r2SCAN-L run on Au₄Pd₄Cr in I4/mmm, Bᵢ⁰, 27-atom supercell (remark: not the ground state) finished: density of states within about 0.4 eV of the Fermi energy = 0.571 states/eV per atom, spin polarization near E_F = 37.14 %, largest atomic spin magnetic moment = 3.401 μB
MS-B86bl run on ZrY₂CaP₄ in P2/m finished: density of states within about 0.4 eV of the Fermi energy = 0.144 states/eV per atom
r2SCAN+D3(BJ)-ATM run on Pu2TaRh9 in P-3m1 finished: density of states within about 0.4 eV of the Fermi energy = 1.872 states/eV per atom
r2SCAN meta-GGA run on Mn4GaAl3 in Pmmm finished: density of states within about 0.4 eV of the Fermi energy = 0.495 states/eV per atom, spin polarization near E_F = -38.59 %, largest atomic spin magnetic moment = 2.980 μB
r2SCAN meta-GGA run on CuCo in P3m1, Fe_Co (site 5 of 7), 14.3% Fe doping finished: density of states within about 0.4 eV of the Fermi energy = 0.538 states/eV per atom, spin polarization near E_F = -47.84 %, M_tot per cell = 13.26 μB, largest atomic spin magnetic moment = 2.750 μB
r2SCAN meta-GGA run on Pt₆WV in P6̄m2 finished: density of states within about 0.4 eV of the Fermi energy = 0.777 states/eV per atom
r2SCAN meta-GGA run on Sc₅Si₃ in I4/mcm finished: density of states within about 0.4 eV of the Fermi energy = 0.898 states/eV per atom
r2SCAN meta-GGA run on Al₂MnMo₃C₂ in Cm finished: density of states within about 0.4 eV of the Fermi energy = 0.481 states/eV per atom, spin polarization near E_F = -11.15 %, largest atomic spin magnetic moment = 2.422 μB
DFT (PBEsol) run on Pb₂AsI in R3m, V_I⁰, 28-atom supercell finished: density of states within about 0.4 eV of the Fermi energy = 0.198 states/eV per atom
DFT (PBEsol) run on Y3Pt2Zn9 in C2/m, neutral Zn vacancy (8-fold site), 28-atom cell (remark: doubtful: it relaxed to a cell whose proportions differ from the given one's by over 8%) finished: density of states within about 0.4 eV of the Fermi energy = 0.500 states/eV per atom
DFT (PBEsol) run on Ag₃PdLa₄ in Pmm2, V_La⁰ (next to 6 Ag and 1 Pd), 32-atom supercell finished: density of states within about 0.4 eV of the Fermi energy = 0.967 states/eV per atom
HSE06 hybrid DFT run on VTa₄C₅ in I4/mmm, O_C (next to 6 Ta), 1 out of 25 (remark: doubtful: the cells may differ in a second way, such as a distortion that only some of them made, so their differences needn't come from the stated change) finished: density of states within about 0.4 eV of the Fermi energy = 0.299 states/eV per atom
HISS run on ZnAu₅Pd₂ in Pbam finished: density of states within about 0.4 eV of the Fermi energy = 0.203 states/eV per atom
DFT (PBEsol) run on Mn3Fe6SiGe2 in Immm finished: density of states within about 0.4 eV of the Fermi energy = 0.830 states/eV per atom, spin polarization near E_F = 80.12 %, isotropic shear modulus μ (Hill approximation) = 73.17 GPa, VRH-averaged elastic modulus E = 200.0 GPa, maximum phonon frequency at Γ (simulation cell) = 360.9 cm-1, largest atomic spin magnetic moment = 2.513 μB
HSE06 hybrid DFT run on NiCoGe₄ in Fmmm, Geᵢ⁰, 24-atom supercell finished: density of states within about 0.4 eV of the Fermi energy = 0.293 states/eV per atom
DFT (PBEsol) run on LaMg₂ in P6₃/mmc, V_Mg⁰ (site 1 of 2), 36-atom supercell finished: density of states within about 0.4 eV of the Fermi energy = 1.070 states/eV per atom
r2SCAN meta-GGA run on Ni₃PtCo₂ in C2/m, V_Pt⁰, 36-atom supercell finished: density of states within about 0.4 eV of the Fermi energy = 1.008 states/eV per atom, spin polarization near E_F = -71.31 %, M_tot per cell = 37.55 μB, largest atomic spin magnetic moment = 2.001 μB
r2SCAN meta-GGA run on ordered MgW₀.₅Mo₀.₅O₃ in R3, Ca_Mg (site 1 of 2), 1 out of 8 (remark: doubtful: the average over energy may be far from the value at the Fermi level itself, and can even change the other way) finished: density of states within about 0.4 eV of the Fermi energy = 0.215 states/eV per atom
optB86b-vdW run on Pt2Ni3Cu5 in P-6m2 finished: density of states within about 0.4 eV of the Fermi energy = 0.980 states/eV per atom
r2SCAN meta-GGA run on In₅S₈ in I4̄m2, Ge_In (4-fold site), 1 out of 10 finished: density of states within about 0.4 eV of the Fermi energy = 0.579 states/eV per atom
GAM run on V5B2Ge in Fmmm, Zn substituting for Ge, 1 in 4 finished: density of states within about 0.4 eV of the Fermi energy = 0.547 states/eV per atom
HISS run on Y3C in Immm finished: density of states within about 0.4 eV of the Fermi energy = 0.773 states/eV per atom
r2SCAN+rVV10 run on Cr3Ir in Pm-3n, Ta substituting for Cr, 1 in 24 finished: density of states within about 0.4 eV of the Fermi energy = 1.282 states/eV per atom
HSE06 hybrid DFT run on Pt2Ag3 in P2/m, neutral Ag vacancy (site 2 of 3), 30-atom cell finished: density of states within about 0.4 eV of the Fermi energy = 0.346 states/eV per atom
r2SCAN+SOC run on delafossite CoPtO₂, Ca_Pt, 14.3% Ca doping finished: density of states within about 0.4 eV of the Fermi energy = 0.123 states/eV per atom
DFT (PBEsol) run on Cu₂Mg₅Ca in Immm finished: density of states within about 0.4 eV of the Fermi energy = 0.475 states/eV per atom, isotropic shear modulus μ (Hill approximation) = 19.87 GPa, VRH-averaged elastic modulus E = 51.71 GPa, polycrystalline Poisson's ratio ν (Hill average) = 0.301, longitudinal sound speed in the polycrystalline material = 4.976 km/s, transverse acoustic velocity v_T in polycrystalline form = 2.654 km/s
optB86b-vdW run on Ca2ScPt7P3 in I-4m2, neutral Pt vacancy (site 2 of 4), 26-atom cell finished: density of states within about 0.4 eV of the Fermi energy = 0.354 states/eV per atom
DFT (PBEsol) run on MoHf₄C₃N₂ in R3̄m finished: density of states within about 0.4 eV of the Fermi energy = 0.259 states/eV per atom
DFT (PBEsol) run on Zr₄N₃ in P1̄, Ti_Zr (5-fold site), 1 out of 16 finished: density of states within about 0.4 eV of the Fermi energy = 0.375 states/eV per atom
HSE06 hybrid DFT run on A15 niobium stannide, Mo_Sn, 1 out of 8 finished: density of states within about 0.4 eV of the Fermi energy = 0.803 states/eV per atom
r2SCAN meta-GGA run on Pt2Ga2Al in P-3m1 finished: density of states within about 0.4 eV of the Fermi energy = 0.184 states/eV per atom
DFT (PBEsol) run on Y₃Ca₅S₈ in R3̄m, Nᵢ⁰, 32-atom supercell finished: density of states within about 0.4 eV of the Fermi energy = 0.182 states/eV per atom